amorphous SiO<sub>2</sub> with 4.1×10¹⁴ OH/cm², reaction O-H* + HfI4 → O-HfI3* + HI at a full inhibitor layer of acetic acid (bound by AcOH + OH* → C2H3O2* + H2O; 3.4 per nm²), 1.45 nm² cell
functional: optB88-vdW//r2SCAN+rVV10
remark: not checked against measurements; a higher saddle may lie on the way; an unconfirmed saddle; one patch of a glass that a learned potential made; the slab has a lower form
transition-state energy relative to the separated reactants: -0.75 eV
energy barrier with respect to the adsorbed state: 0.75 eV
increase in TS energy caused by the inhibitor, relative to the uninhibited surface, each at its best site: 0.11 eV

bare Ru(0001), reaction [C5H7O2]* + Ru(PhEt)(Et-chd) → [C5H7O2]Ru(PhEt)* + Et-chd (Ru(PhEt)(Et-chd) = (1-ethyl-1,4-cyclohexadiene)(ethylbenzene)ruthenium) at a full inhibitor layer of acetylacetone (enol) (bound by Hacac → C5H7O2* + ½ H2; 2.5 per nm²), less one molecule per cell,, 1.57 nm² cell
functional: rev-vdW-DF2//r2SCAN+rVV10
remark: not checked against measurements; from a constrained structure, not a true saddle; the constraint may raise the top; the true top may be higher
transition-state energy relative to the separated reactants: 1.49 eV
energy barrier with respect to the adsorbed state: 2.51 eV

amorphous Si3N4 with 4.3 NH2 and 4.3 NH per nm², reaction N-H* + TiCl4 → N-TiCl3* + HCl at a full inhibitor layer of acetylacetone (enol) (bound by Hacac + NH2* → C5H7O2* + NH3; 3.4 per nm²), less one molecule per cell,, 1.16 nm² cell
functional: HSE06-D3(BJ)//r2SCAN+rVV10
remark: not checked against measurements; its edge-sharing tetrahedra may be unusually reactive; one patch of a glass that a learned potential made; the slab has a lower form
transition-state energy relative to the separated reactants: 0.93 eV
energy barrier with respect to the adsorbed state: 2.02 eV
energy of the adsorbed products relative to the separated reactants: 0.81 eV
energy of the separated products relative to the separated reactants: 0.51 eV

clean copper (111) surface, reaction [C4H9S]* + HfI4 → I* + [C4H9S]HfI3 at a full inhibitor layer of butanethiol (bound by BuSH → C4H9S* + ½ H2; 6.1 per nm²), 1.48 nm² cell
functional: rev-vdW-DF2//r2SCAN+rVV10
remark: not checked against measurements; a higher saddle may lie on the way; a surface atom is drawn up, over an unknown barrier; an inhibitor lifts off the surface, over an unknown barrier; includes a rearrangement of the surface; the top may be a constrained point on the way into the layer
transition-state energy relative to the separated reactants: 1.80 eV

TiN(111), with a full layer of O in the places of the next N, and H on one O in three, carrying the product of O-H* + MoO2Cl2 → O-MoO2Cl* + HCl, reaction MoO2Cl* + H2 → MoHOCl(OH)*, 0.93 nm² cell
functional: rev-vdW-DF2//r2SCAN+rVV10
remark: not checked against measurements; a structure isn't fully relaxed; the reference surface relaxed to a lower form; the surface rearranged as it relaxed
transition-state energy relative to the separated reactants: 1.26 eV
energy of the adsorbed products relative to the separated reactants: 0.24 eV

bare W(110), reaction Mo(CO)6 → Mo(CO)5* + CO* at a full inhibitor layer of butylamine (bound by BuNH2 → C4H10N* + ½ H2; 6.1 per nm²), less one molecule per cell,, 1.48 nm² cell
functional: rev-vdW-DF2//r2SCAN+rVV10
remark: not checked against measurements; the inhibitors move aside, over an unknown barrier; the top may be a constrained point on the way into the layer
transition-state energy relative to the separated reactants: 2.83 eV
increase in TS energy caused by the inhibitor, relative to the uninhibited surface, each at its best site: 7.67 eV

Si(100)-(2×1), with one H on each dimer atom, reaction MoOCl4 → MoOCl3* + Cl* (opening one of the surface's Si-Si bonds), 1.18 nm² cell
functional: HSE06-D3(BJ)//r2SCAN+rVV10
remark: r2SCAN+rVV10 missed its lab check on barriers; a higher saddle may lie on the way; a spin crossing wasn't calculated; from a constrained structure, not a true saddle; its electronic state is in doubt; the path was followed in a higher electronic state
transition-state energy relative to the separated reactants: -2.31 eV

amorphous Ta<sub>2</sub>O<sub>5</sub> with 4.7×10¹⁴ OH/cm², reaction O-H* + Hf(NMe2)4 → O-Hf(NMe2)3* + HNMe2 (Hf(NMe2)4 = tetrakis(dimethylamido)hafnium) at a full inhibitor layer of (dimethylamino)trimethylsilane (bound by SiMe3(NMe2) + H* → SiC3H9* + C2H7N; 3.9 per nm²), less one molecule per cell,, 1.27 nm² cell
functional: r2SCAN+rVV10
remark: not checked against measurements; an unconfirmed saddle; one patch of a glass that a learned potential made; the slab has a lower form
transition-state energy relative to the separated reactants: -0.43 eV
energy barrier with respect to the adsorbed state: 0.17 eV

amorphous TiO2 with 4.1 OH per nm², reaction O-H* + TiCl4 → O-TiCl3* + HCl at a full inhibitor layer of butanethiol (bound by BuSH + OH* → C4H9S* + H2O; 2.7 per nm²), 1.46 nm² cell
functional: HSE06-D3(BJ)//r2SCAN+rVV10
remark: not checked against measurements; an unconfirmed saddle; one patch of a glass that a learned potential made
transition-state energy relative to the separated reactants: -0.90 eV
energy barrier with respect to the adsorbed state: 0.95 eV
increase in TS energy caused by the inhibitor, relative to the uninhibited surface, each at its best site: 0.39 eV

native oxide of molybdenum, modeled as amorphous MoO<sub>3</sub> with 4.1 OH per nm², reaction Ru(tmm)(CO)3 → Ru(tmm)(CO)2* + CO (Ru(tmm)(CO)3 = tricarbonyl(trimethylenemethane)ruthenium) at a full inhibitor layer of acetic acid (bound by AcOH + OH* → C2H3O2* + H2O; 4.1 per nm²), less one molecule per cell,, 1.46 nm² cell
functional: optB88-vdW//r2SCAN+rVV10
remark: not checked against measurements; a structure isn't fully relaxed; from a constrained structure, not a true saddle; one patch of a glass that a learned potential made; the reference layer relaxed to a lower form
transition-state energy relative to the separated reactants: 0.98 eV
energy barrier with respect to the adsorbed state: 1.70 eV
increase in TS energy caused by the inhibitor, relative to the uninhibited surface, each at its best site: 0.08 eV

molybdenum (110) surface with an ordered (2×1) oxygen adlayer in three-fold hollows at half-monolayer coverage, reaction Hf(NMe2)4 → C8H23HfN4* + H* (by C-H scission, on the surface's metal atoms; Hf(NMe2)4 = tetrakis(dimethylamido)hafnium), 1.12 nm² cell
functional: r2SCAN+rVV10
remark: this method missed its lab check on barriers; a lower path may exist; crowded by its periodic images; other bonds change too
transition-state energy relative to the separated reactants: -2.55 eV

amorphous Al<sub>2</sub>O<sub>3</sub> with 7.2×10¹⁴ OH/cm², reaction [C5H7O2]* + Hf(NMe2)4 → NMe2* + [C5H7O2]Hf(NMe2)3* (Hf(NMe2)4 = tetrakis(dimethylamido)hafnium) at a full inhibitor layer of acetylacetone (enol) (bound by Hacac + OH* → C5H7O2* + H2O; 3.6 per nm²), 1.11 nm² cell
functional: ωB97M-V//r2SCAN+rVV10
remark: not checked against measurements; a higher saddle may lie on the way; from a constrained structure, not a true saddle; one patch of a glass that a learned potential made; the slab has a lower form
transition-state energy relative to the separated reactants: 0.43 eV
energy barrier with respect to the adsorbed state: 1.28 eV